Calculated properties

formula, symmetry, theory, remark, energy of mixing from GaAlSb2 and GaAlAs2 in the Cm structure [meV/atom]
Ga2Al2SbAs3, "Cm, no. 8", PW91, doubtful: it includes the strain energy of another functional's geometry, 13.30